* orthorhombic Be2SiON2 (#36): DFT-r2SCAN density 3.11 g/cm³, energy above competing phases 34 meV/atom, cohesive energy 6.01 eV/atom